Within DFT-PBEsol, an isolated Re adatom on the bare TiC(100) surface (non-reacted adsorption configuration) (remark: the same calculation in r2SCAN+rVV10 missed its lab check) is found to have a binding energy against the free atom (positive if bound) of 5.51 eV.
Within hybrid DFT (HSE06), a Ca substitutional on Ga paired with a N substitutional on O in beta-Ga2O3 [C2/m] (charge +3, spin 1/2, on the O site with 3 Ga at a mean 1.91 Å and the Ga site with 6 O at a mean 2.00 Å, about C1 symmetry, nucleus: Ga with 5 O at 1.84 to 2.15 Å, 2.72 Å from the atom with the most spin) is found to have a quadrupole coupling eQVzz/h of ⁶⁹Ga of 36.9 MHz, a field-gradient asymmetry η of 0.07, a net spin on the atom (in its Voronoi cell) of 0.005 electrons, a net s spin on the atom (in its PAW sphere) of 0.001 electrons and a net d spin on the atom (in its PAW sphere) of 0.003 electrons.
Within r2SCAN molecular dynamics, the recoil ejection of Cl from the surface of aminated monoclinic HfO2(001), with 3.8 bridging NH2 and 3.8 bridging OH per nm², then modified (added HCl: 0.9 per nm²) (1.06 nm² slab at 0 K, Cl launched along the outward normal from 0.25 Å below the top atom, 1 bond to substrate Hf) (remark: not checked against measurements) is found to have an outward kinetic energy left to the Cl once it has escaped (estimated after a recoil of 6.439 eV) of 0.40 eV and an outward kinetic energy left to the Cl once it has escaped (estimated after a recoil of 8.083 eV) of 2.06 eV.
The band of the O-Zn stretch of Zn bonded to two O (mixed with the In-O stretch of O bonded to Ga, In and Zn; one mode per cell) at the reacting site after the step O-H* + O-ZnEt* → (O)2Zn* + C2H6 (earlier: ZnEt2 binds at O-H and loses Et as C2H6) on amorphous InGaZnO4 with 6.9 OH per nm² (1.2 nm² cell) was studied in rev-vdW-DF2 (remark: one small patch, and a learned potential made the glass; the product may have lower forms), where its mean length of the stretching bonds equals 1.827 Å.
Within DFT (r2SCAN), a substitutional Cu atom in Ru [P6_3/mmc] (periodic simulation cell of 96 sites) is found to have a Bader charge of Cu of 0.06 e, a shortest Cu-Ru distance of 2.65 Å, a displacement of Cu off the lattice site of 0.00 Å, a coordination number of Cu of 12, a relaxation volume of -1.2 Å³ and a lowest principal value of the elastic dipole tensor of -2.9 eV.
SiH2Cl2 on the bare NiO(100) surface (undissociated, 0.73 molecules/nm²) was studied in r2SCAN+rVV10 (remark: no Hubbard U), where its net Bader charge on the adsorbate equals 0.14 e, its vacuum level shift on adsorption equals 0.68 eV and its magnitude of the adsorbate's Hirshfeld spin moment equals 0.00 μB.
A Ca substitutional on Zr paired with a N substitutional on O in monoclinic ZrO2 [P2_1/c] (charge +2, spin 1/2, on the O site with 3 Zr at a mean 2.09 Å, about C1 symmetry, nucleus: O with 4 Zr at 2.11 to 2.29 Å, 2.56 Å from the atom with the most spin) was studied in DD-PBE0 on HSE06 geometries, where its isotropic ¹⁷O hyperfine coupling a equals -8.87 MHz, its axial ¹⁷O hyperfine coupling b (A∥ = a + 2b) equals -2.88 MHz, its quadrupole coupling eQVzz/h of ¹⁷O equals -0.91 MHz and its net spin on the atom (in its Voronoi cell) equals 0.016 electrons.
A P substitutional on C paired with a P substitutional on Si in 4H-SiC (at the h site of C and the k site of Si, spin moment 0 μB in charge state +2 and 1 μB in charge state +1) was studied in DD-r2SCAN (remark: one charge is never the lowest (negative U); the pair isn't bound at some charges; from an extrapolated curve; such values missed their lab check), where its relaxation energy (charge +1, from the geometry of charge +2) equals 0.51 eV and its Huang Rhys factor (charge +1, from the geometry of charge +2) equals 10.
Within r2SCAN with half a core hole, an O atom (neighbours Zn at 1.85 Å (which has 3 O), Zn at 1.93 Å (4 O), In at 2.07 Å (5 O); 3.37 Å from the defect) at an O vacancy (charge +2; the missing O was bonded to 1 Ga and 3 Zn; nearest metals Zn at 2.3 Å, Zn at 2.4 Å, Zn at 2.6 Å, Ga at 3.0 Å and Zn at 3.4 Å) in amorphous In-Ga-Zn-O (In:Ga:Zn = 2:1:3) (1 eV broadening applied, energy calibrant: measured ZnO peak) (remark: such values missed their lab check; a learned potential made the glass) is found to have an onset of the O K-edge absorption (where the cross-section reaches 0.25 Mb) of 531.53 eV, a centroid of the O K-edge absorption (over 528 to 548 eV) of 538.42 eV, a peak energy of the O K-edge absorption (1st of 4 peaks) of 534.7 eV, a peak energy of the O K-edge absorption (2nd of 4 peaks) of 537.4 eV, a peak energy of the O K-edge absorption (3rd of 4 peaks) of 540.9 eV and a peak energy of the O K-edge absorption (4th of 4 peaks) of 546.5 eV.
Within HISS, Au on In's site in bixbyite In2O3 [Ia-3] (on the In site with 6 O neighbours at a mean 2.18 Å, net spin 0 μB at charge +2 and 1 μB at charge +1) (remark: one charge is never the lowest (negative U); the carrier changes its orbital on the way; such barriers missed their lab check, and real ones can be far lower) is found to have a Marcus capture barrier (electron capture at charge +2) of 0.01 eV.
Within r2SCAN molecular dynamics, the recoil ejection of Mo from the surface of initially clean Mo(100) with 10.1 F atoms added per nm² (kick along the outward normal to Mo, 9 Mo-Mo and 2 Mo-F bonds to the surface, 1.43 Å below the highest atom, 0.79 nm² cell at 0 K) (remark: not checked against measurements) is found to have an outward kinetic energy left to the Mo once it has escaped (estimated after a recoil of 9.609 eV) of 0.38 eV and an outward kinetic energy left to the Mo once it has escaped (estimated after a recoil of 11.59 eV) of 2.62 eV.
The recoil ejection of Ti from the surface of initially bare TiN(100), then modified (added O: 22.4 per nm²) (kick along the outward normal to the Ti atom, which has 5 Ti-O bonds to the surface and lies 2.15 Å below the highest atom, 0.71 nm² cell at 0 K) was studied in r2SCAN molecular dynamics (remark: not checked against measurements; the free atom's calculated spin isn't the real one's), where its threshold recoil energy equals 14.3 eV and its ratio of the threshold recoil energy to the frozen-atom removal energy equals 0.99.
Within TASK, a V_O defect in the vicinity of the interface between Al2O3 and the In-terminated (001) surface of InP (4.6 Å into the amorphous Al2O3 from interface 1, the upper cation-terminated (001) face of InP against Al2O3, at a site bonded to 3 Al) (remark: one site in one model; one charge is only metastable; a charge may be bound only by the small cell; a lower structure may be missing; the same calculation in HSE06 missed its lab check) is found to have a transition level above valence band of InP (+2/+1) of 2.94 eV and a transition level above valence band of InP (+2/0) of 2.76 eV.
Within DD-RSH-CAM, an Al substitutional on La in cubic La2O3 (Wyckoff 24d, CN = 6 (O), d_avg = 2.45 Å) is found to have a distance from the Al atom to its nearest neighbour, O (charge +2) of 1.79 Å, a displacement of the Al atom from the lattice site (charge +2) of 0.66 Å, a distance from the Al atom to its nearest neighbour, O (charge 0) of 1.85 Å, a displacement of the Al atom from the lattice site (charge 0) of 0.31 Å, a distance from the Al atom to its nearest neighbour, O (charge -1) of 1.80 Å and a displacement of the Al atom from the lattice site (charge -1) of 0.80 Å.
Within r2SCAN + T-matrix, a substitutional In atom in diamond cubic Si [Fd-3m] (defect charge of -1) (remark: not checked against measurements) is found to have a lowest resonant phonon-scattering frequency (sharp or broad, from the scattering phase shifts) of 2.5 THz.
Sb on Ge's site next to interstitial H in diamond-cubic Ge [Fd-3m] (at the measured lattice, charge 0) was studied in DFT (r2SCAN) (remark: such values missed their lab check; one k-point can split like atoms by about 0.3 eV), where its initial-state Ge 2p binding-energy shift from the perfect crystal (mean over 3 atoms 6.2 Å from the defect's centre) equals -0.13 eV.